[r2SCAN+rVV10] yttrium-substituted tetragonal HfO2 (P42/nmc) with a cation doping level of 6.25%, a compensating vacancy concentration of 1.56% of O sites and sequential dopant filling of adjacent cation layers parallel to (010) of the ferroelectric phase, fully relaxed Hf30Y2O63 supercell (remark: the tetragonal cell is distorted, and is tetragonal only on average): mean Hf bond length = 2.132 Å